DFT results

Within r2SCAN, MgSn4Se5 (C2/m) is found to have a lowest optical phonon at the zone centre (negative if imaginary) of 15.92 cm⁻¹.
LiCu2Ge (lithium copper germanide) (Fm-3m, no. 225) was studied in r2SCAN, where its density of states within about 0.2 eV of the Fermi level equals 0.225 states/eV per atom, its mean Fermi velocity equals 11.04 10⁵ m/s, its Drude plasma energy (mean over directions) equals 7.682 eV and its resistivity times mean free path, ρλ (mean over directions) equals 9.414 10⁻¹⁶ Ω m².
Within MS1, Sc2Ni2Ge (scandium nickel germanide) (Immm, no. 71) ((010) plane strained biaxially by +3%, remaining dimensions unchanged) is found to have a density of states within about 0.2 eV of the Fermi level of 0.676 states/eV per atom.
Within TM, hR24-tungsten triboride is found to have a volume of 9 Å³ per atom.
K2OsO2BrCl3 (Fmm2) was studied in LDA, where its energy of formation equals -1.5 eV per atom.
Within r2SCAN+D3(BJ), C2F6O3 (P-1) (at 4.5 GPa) is found to have a lattice constant a of 4.430 Å, a lattice constant b of 6.919 Å, a lattice constant c of 7.249 Å, a density of 2.845 g/cm³, a mean distance to the nearest neighbour of 1.341 Å and a shortest distance from O to its first shell of neighbours of 1.384 Å.
Zr2SnS6 (zirconium tin sulfide) (C2/m, no. 12) was studied in rVV10, where its hole mass (harmonic mean over directions) equals 0.659 m_e.
Within r2SCAN, RbKPtC2 (rubidium potassium platinum carbide) (P3m1, no. 156) (remark: doubtful) is found to have a mean electronic relative permittivity of 6.666 and a long-wavelength refractive index (mean over directions) of 2.582.
Within PET-OMat-S (machine-learned potential), intermetallic V2Ni4Al3Ga3 (I4/mmm, no. 139) is found to have a transverse speed of sound in a polycrystal of 2.970 km/s and an elastic Debye temperature of 423.1 K.
Within PBEsol on HSE06 bands with spin–orbit coupling, InGaAlAs3 (indium gallium aluminum arsenide) (P3m1, no. 156) ([0001] axis strained uniaxially by -1.5%) is found to have an electron mobility at 300 K (mean over directions) of 4426 cm²/(V s), an electron mobility at 300 K (along the stress) of 3293 cm²/(V s), an electron mobility at 300 K (across the stress, on average) of 4992 cm²/(V s), a hole mobility at 300 K (mean over directions) of 293.8 cm²/(V s), a hole mobility at 300 K (along the stress) of 102.1 cm²/(V s) and a hole mobility at 300 K (across the stress, on average) of 389.6 cm²/(V s).
CuGeAsSe (R3m, no. 160) was studied in PET-MAD-S 1.6 (machine-learned potential) (remark: without LO-TO splitting), where its top optical phonon equals 284 cm⁻¹.
intermetallic MgScInZn (Pmmm, no. 47) was studied in PET-OMat-S (machine-learned potential), where its energy of formation equals -0.3 eV per atom.